r2SCAN predicts that Ca2Pd6P3 (space group P-62m) has an imaginary part of the interband dielectric function at 3 eV of 12 and an imaginary part of the interband dielectric function at 5 eV of 4.6. r2SCAN gives GaZn3Sc2 (space group Fmmm, No. 69) a DOS at E_F of 0.51 per eV per atom.